Compound  Case  Theory  Generalized coordinate change ΔQ, charge states 0/-1 [amu^½ Å]  max. atomic displacement, 0/-1 [angstrom]
zircon (ZrSiO4)  point defect Y_{Zr}, μ_tot(q = 0) = 1 μB, μ_tot(q = -1) = 0 μB  HISS  3.04  0.35